Simulation summary

Within DD-r2SCANH, MgCa<sub>4</sub>S<sub>5</sub> (I4/m) is found to have a calculated electronic band gap of 4.29 eV.
Nb<sub>4</sub>Sn<sub>3</sub>O<sub>16</sub> (Immm) was studied in hybrid DFT (HSE06), where its calculated electronic band gap equals 4.17 eV.
ReYBa<sub>2</sub>O<sub>6</sub> (Fm-3m) was studied in DFT (r2SCAN), where its calculated electronic band gap equals 0.00 eV.
Zn<sub>8</sub>Cu<sub>16</sub>LaGe<sub>7</sub>S<sub>31</sub>Br (Cm) was studied in B3LYP, where its calculated electronic band gap equals 1.64 eV.
lead pyrotantalate (Cmc2<sub>1</sub>) was studied in r2SCAN+rVV10, where its calculated electronic band gap equals 3.18 eV.
ZnTlCsB<sub>2</sub>O<sub>5</sub> (P1) was studied in hybrid DFT (HSE06), where its calculated electronic band gap equals 4.58 eV.
Within hybrid DFT (HSE06), La(SeO3)F (P21/c) is found to have a calculated electronic band gap of 5.39 eV.
W<sub>8</sub>Ta<sub>3</sub>N<sub>18</sub> (Amm2) was studied in DFT (PBEsol), where its calculated electronic band gap equals 0.00 eV.